Q: What does vdW-DF-C09 give for monoclinic Cd₂Si₂SbPAs₂ (space group C2)?
A: The cell volume per atom is 24.9 Å³ per atom.